gas-phase reaction BH2(NHMe) → BH3 + HN=CH2 | transition-state theory on CCSD(T)//PBE0-D3(BJ) (remark: not checked against measurements; the saddle lies below the separated products) | log10 of the high-pressure-limit unimolecular rate constant k∞ in s⁻¹ at 200 °C: -13.4 | log10 of the high-pressure-limit unimolecular rate constant k∞ in s⁻¹ at 300 °C: -8.7 | log10 of the high-pressure-limit unimolecular rate constant k∞ in s⁻¹ at 400 °C: -5.4
reaction acac* → CH₃C(O)CHC(CH₂)O* + H* on Al/Ir-terminated IrAl(110), acac: acetylacetonate | RPBE//rev-vdW-DF2 | ETS − EIS, with the adsorbed reactant as initial state: 0.62 eV
diamond cubic Si (Fd-3m), Ru on Si's site, neutral, 1e20 defects/cm³, 300 K, relaxation-time approximation | r2SCAN + T-matrix and Boltzmann transport (remark: this method missed its lab check) | vibrational frequency below which modes carry 50% of the phonon heat flux: 1.7 THz | phonon mean free path Λ corresponding to a normalized cumulative thermal conductivity of 50%: 1000 nm
amorphous InGaZnO4 of low density (4.75 g/cm³), Zn atom (bonded to 4 O at 1.91 to 2.15 Å), defect-free, quenched sample 2 | LAK on r2SCAN geometries (remark: such values missed their lab check; a learned potential made the glass) | QCC C_Q for Zn-67: 44.7 MHz
HBr-adsorbed bixbyite In₂O₃(111) (6.8 HBr/nm², initially bare), surface unit cell of 1.78 nm² | r2SCAN+rVV10 (remark: a rebuilt layer, which a real surface needn't reach) | avg. Bader partial charge, added H on 1 O: 0.61 e | ⟨d(H–O)⟩ for added H bonded to 1 O: 0.981 Å
Pd2B (Pnnm) | LAK (remark: not checked against measurements) | ballistic conductance per unit area across the (001) plane: 0.421 ×10¹⁵ S/m² | ballistic conductance per unit area across the (100) plane: 0.579 ×10¹⁵ S/m² | ballistic conductance per unit area across the (010) plane: 0.853 ×10¹⁵ S/m² | ballistic conductance per unit area across the (110) plane: 0.689 ×10¹⁵ S/m² | ballistic conductance per unit area across the (101) plane: 0.509 ×10¹⁵ S/m² | ballistic conductance per unit area across the (011) plane: 0.538 ×10¹⁵ S/m²
gas-phase dissociative electron attachment e⁻ + Ta(OMe)2 → Ta(OMe)⁻ + OCH3 | r2SCAN-D4//ωB97X-D3(BJ) (remark: not checked against measurements; a ground state's spin is unsure) | thermochemical threshold at 0 K: 5.00 eV
polar orthorhombic (Pca21) HfO2 with Sn on 6.25% of the cation sites and uncompensated vacancies on 3.12% of the O sites, stress-free, one quasi-random Hf30Sn2O62 cell | r2SCAN+rVV10 (remark: not checked against measurements) | Hill bulk modulus, BH: 198 GPa | shear modulus (Voigt–Reuss–Hill average): 108 GPa
densified amorphous SiO2, one HF molecule | transition-state theory on rev-vdW-DF2 on r2SCAN+rVV10 geometries (remark: not checked against measurements; the glass is a bond-switching model; uncertain by an order of magnitude or more; a real film may be far more permeable; in some cells a lower path may be missing) | base-10 logarithm of the dilute-gas permeability P in mol/(m s Pa) at 200 °C, median across 5 cells: -23.9 | base-10 logarithm of the dilute-gas permeability P in mol/(m s Pa) at 400 °C, median across 5 cells: -21.4 | base-10 logarithm of the dilute-gas permeability P in mol/(m s Pa) at 900 °C, median across 5 cells: -18.7
clean GaAs(110) surface with an adsorbed Au_6 cluster, unreacted with the surface | rev-vdW-DF2 (remark: the same calculation in r2SCAN+rVV10 missed its lab check; the flat form isn't level) | energy of the heaped or upright form less the flat-lying form: 0.22 eV
CH₃CHCH(a) → CH₃CCH(a) + H(a) on the Ru(0001) facet | RPBE//rev-vdW-DF2 (remark: not checked against measurements) | surface reaction energy ΔE, each adsorbate in its own cell: -0.42 eV
Ni_Pd in Pd(100) (site depth 1.9 Å) | BEEF-vdW on rescaled rev-vdW-DF2 geometries (remark: the same calculation in rev-vdW-DF2 missed its lab check on pure metals) | formation energy of substitutional Ni with respect to elemental solid Pd and ferromagnetic bulk Ni: 0.23 eV
H interstitial in 5:1:3 (In:Ga:Zn) amorphous In-Ga-Zn oxide | DD-PBE0 + transition-state theory with r2SCAN prefactors (remark: a learned potential made the glass; the activation energy is too high, to judge by measurements) | σ(Ea) of the defect diffusivity across samples, q = +1, T = 100–400 °C: 0.22 eV
monoclinic HfZrO₄ (P2₁), C replacing Hf (C_Hf), alloy with ordered site occupancies | G₀W₀@r2SCAN + r2SCAN relaxation energies (remark: the carriers may be the host's own; a charge may not be stable; the host's gap may be too narrow; the carriers probably lie mostly on the host's atoms; not converged with the cell's size; not checked against measurements) | charge-state transition level (+4/+3) referenced to the VBM: 0.70 eV
initially unpassivated, dimerized germanium (100) in the buckled p(2×2) structure, after adsorbing 12.5 bromine atoms per nm², removal of one surface atom as GeBr2(g), surface unit cell of 1.28 nm² | r2SCAN+rVV10 (remark: not checked against measurements; a rebuilt layer, which a real surface needn't reach; an upper bound) | removal energy at the easiest site found, with any ligands taken from the surface: 1.95 eV
product complex of the gas-phase reaction Hf(CH3)2Cp2 + SiCl(OSiH3)3 → Hf(CH3)Cp2Cl + Si(CH3)(OSiH3)3, singlet; second reactant: a molecular model of a chloride; surface modeled: silica | ωB97X-D3(BJ) | Hf–C distance (bond broken in the reaction): 4.63 Å | Mayer bond order of the reaction's scissile Hf–C bond: 0.00 | Si–Cl distance (bond broken in the reaction): 3.91 Å | Mayer bond order of the reaction's scissile Si–Cl bond: 0.00 | Hf–Cl separation for the bond created by the reaction: 2.42 Å | bond order (Mayer) of the Hf–Cl bond formed on going from reactants to products: 0.93
clean hexagonal La₂O₃(0001) surface, etch step HBr(g) → Br (on 2 La) + H (on 1 O) (HBr splitting its H-Br bond, starting over La and O), surface unit cell of 1.20 nm² | r2SCAN+rVV10 (remark: not checked against measurements) | adsorption energy E_ads prior to reaction, with negative values for exothermic adsorption: -0.32 eV | reaction energy from the separated reactants to the product: -2.11 eV
p(2×2)-O/Ir(111) (0.25 ML, fcc hollow), C atom (bonded to 3 H and N; C-N 1.46 Å; one of 2 alike) of intact adsorbed SiMe2(NMe2)2, adsorbed at an areal density of 0.98/nm² | RPBE ΔSCF on r2SCAN+rVV10 geometries (remark: not checked against measurements) | chemical shift of the carbon 1s binding energy relative to C with 3 H and one N as neighbours in bis(dimethylamino)dimethylsilane vapour, with the surface's pre-adsorption work function added: -0.04 eV
orthorhombic TiSi₂ (Fddd), vacancy-assisted La migration, substitutional on the Si site, paired with V_Si, lattice parameters a < b < c | r²SCAN | QTAIM (Bader) net atomic charge of La at the saddle point: 0.57 e | transition-state lanthanum magnetic moment: 0.0 μ_B | relaxation volume at the saddle point: 17.3 Å^3 | nearest lanthanum-titanium distance at the transition state: 2.63 Å | nearest lanthanum-silicon distance at the transition state: 2.83 Å
β-Si₃N₄(0001) (NH₂: 6.0 nm⁻², NH: 6.0 nm⁻²), etch step (*N)2(*NH)Si(SH) + HF(g) → (*N)2SiF(SH) + *NH2 (HF breaking the Si-N back bond (to *NH)), 1.50 nm² supercell | HSE06-D3(BJ)//r2SCAN+rVV10 with a ωB97M-V cluster correction (remark: not checked against measurements) | adsorption energy ΔE_ads of the unreacted species (more negative = more strongly bound): -0.69 eV | reaction energy from separated reactants to product: 1.42 eV
adsorbate-free Mo (110) facet, C atom (bonded to H, O and 2 C) of intact adsorbed AlMe2(OiPr), adsorbed at an areal density of 0.89/nm² | r2SCAN+rVV10 (remark: at best metastable, as a reacted form is lower) | C-H bond distance: 1.11 Å | C-O bond distance: 1.46 Å | length of the C–C bond: 1.51 Å | height relative to the topmost heavy atom of the surface before adsorption: 2.9 Å
glassy Hf₂Si₂O₅N₂, reaction Si-O + HF → Si-F + H-O of one molecule with one Si-O bond, representative site, bond length 1.68 Å, first shell of attacked Si: 2 O + 2 N, first shell of leaving O: 1 Si + 2 Hf at 92° and 127° to the bond | transition-state theory on r2SCAN+rVV10 (remark: not checked against measurements; a learned potential made the glass; other bonds change too; the highest of 2 saddles; the attacked bond doesn't fully break; a higher saddle may lie on the way; no tunnelling or back reaction) | base-10 logarithm of the ZPE-inclusive rate prefactor in s⁻¹ at 25 °C: 14.0 | base-10 logarithm of the ZPE-inclusive rate prefactor in s⁻¹ at 400 °C: 13.5 | base-10 logarithm of the ZPE-inclusive rate prefactor in s⁻¹ at 900 °C: 13.4
gas-phase dissociative electron attachment e⁻ + Ti(vinyl)4 → Ti(vinyl)3⁻ (rearranged) + C2H3 | B2GP-PLYP-D3(BJ)//ωB97X-D3(BJ) (remark: not checked against measurements; a ground state's spin is unsure) | thermochemical threshold at 0 K: 2.35 eV
deprotonation of [ZrCl(OH)₃(H₂O)₂] to [ZrCl(OH)₄(H₂O)]⁻ and H⁺ in aqueous solution | ωB97M-V/SMD//B3LYP-D4 with 12 explicit outer waters plus a DLPNO-CCSD(T) correction found without them (remark: the same calculation in ωB97M-V/SMD missed its lab check; the method's mean absolute error on like measurements is 1.9 log units; a species may have a lower form) | acid dissociation constant (pKa) at 25 °C: 6.9